Calculated properties

We ran DFT-PBEsol on tetragonal FeNi12Ag3 (P4/mmm, tetragonal) and found that its density of states N(E) averaged over approximately E_F ± 0.4 eV is 1.326 states/eV per atom, its spin polarization near the Fermi level is -49.52 %, its arithmetic mean of the Voigt and Reuss shear moduli is 84.50 GPa, its VRH-averaged elastic modulus E is 222.1 GPa, its C11 is 267.7 GPa and its C12 is 167.2 GPa. When cubic V3AuN (Pm-3m, cubic) is calculated with DFT-PBEsol, the density of states N(E) averaged over approximately E_F ± 0.4 eV is 1.001 states/eV per atom. When trigonal PtTeSe (P-3m1, trigonal) is calculated with DFT (LDA), the density of states N(E) averaged over approximately E_F ± 0.4 eV is 0.354 states/eV per atom. We ran DFT-HSE06 on tetragonal Ta2MnPd9 (I4/mmm, tetragonal) (I4/mmm chemical order, 56% hetero-pairs) and found that its density of states N(E) averaged over approximately E_F ± 0.4 eV is 0.288 states/eV per atom, its spin polarization near the Fermi level is 15.26 % and its largest local magnetic moment (spin contribution) is 4.547 μ_B. When InSb (Pmna) (+1.5% uniaxial strain along [001]) is calculated with DFT-HSE06, the density of states N(E) averaged over approximately E_F ± 0.4 eV is 0.456 states/eV per atom, the E(ε) − E(0) is 2.069 meV/atom and the uniaxial stress (+ tensile, − compressive) is 1.508 GPa. We ran DFT-PBEsol on monoclinic Ag4SeF2 (P2_1/m, monoclinic) and found that its density of states N(E) averaged over approximately E_F ± 0.4 eV is 0.212 states/eV per atom and its structural energy difference relative to the I4/mmm form is -103.2 meV/atom. When hexagonal Mo3GaC2 (P6_3/mmc, hexagonal) is calculated with AM05, the density of states N(E) averaged over approximately E_F ± 0.4 eV is 0.673 states/eV per atom. We ran EV93 on W3ZrS7Te (P3m1) (+1.6% biaxial strain in the (0001) plane) and found that its density of states N(E) averaged over approximately E_F ± 0.4 eV is 0.177 states/eV per atom. We ran PBEsol+SOC on orthorhombic CsUAuTe3 (Cmcm, orthorhombic) (+2.4% biaxial strain parallel to (010)) and found that its density of states N(E) averaged over approximately E_F ± 0.4 eV is 0.935 states/eV per atom, its largest local magnetic moment (spin contribution) is 1.755 μ_B and its maximum absolute local orbital moment is 2.796 μ_B. We ran r²SCAN+D3(BJ) on hexagonal TiMo2TaS8 (P-6m2, hexagonal) (uniaxial strain ε = -0.8% along [1-100]) and found that its density of states N(E) averaged over approximately E_F ± 0.4 eV is 0.286 states/eV per atom, its E(ε) − E(0) is 0.761 meV/atom and its uniaxial stress (+ tensile, − compressive) is -1.491 GPa. When Au3Ag4Cu2In3 (P3m1) is calculated with DFT-PBEsol, the density of states N(E) averaged over approximately E_F ± 0.4 eV is 0.251 states/eV per atom. When BaVMnP2 (C2) is calculated with DFT-PBEsol, the density of states N(E) averaged over approximately E_F ± 0.4 eV is 0.737 states/eV per atom, the spin polarization near the Fermi level is -3.02 %, the largest local magnetic moment (spin contribution) is 1.861 μ_B and the energy relative to the I-4m2 ordering is 12.17 meV/atom. We ran WC on TiHf2VO8 (C222) (-2% biaxial strain in the (100) plane) and found that its density of states N(E) averaged over approximately E_F ± 0.4 eV is 0.283 states/eV per atom, its spin polarization near the Fermi level is 93.68 % and its largest local magnetic moment (spin contribution) is 0.908 μ_B. We ran PBEsol+SOC on tetragonal CrRh2Pb (I4/mmm, tetragonal) and found that its density of states N(E) averaged over approximately E_F ± 0.4 eV is 0.660 states/eV per atom, its largest local magnetic moment (spin contribution) is 2.968 μ_B and its maximum absolute local orbital moment is 0.001 μ_B. We ran DFT-PBEsol on cubic Co21Ga2B6 (Fm-3m, cubic) (8 GPa) and found that its density of states N(E) averaged over approximately E_F ± 0.4 eV is 1.185 states/eV per atom, its spin polarization near the Fermi level is -34.04 % and its largest local magnetic moment (spin contribution) is 1.428 μ_B. We ran DFT-r2SCAN on tetragonal NpSn3 (P4/mmm, tetragonal) and found that its density of states N(E) averaged over approximately E_F ± 0.4 eV is 0.665 states/eV per atom and its largest local magnetic moment (spin contribution) is 3.839 μ_B. Experiment gives NpSn3 (AuCu3 type, Pm-3m) an ordered moment of 0.29 μB (for Np, from Mössbauer effect, not neutrons).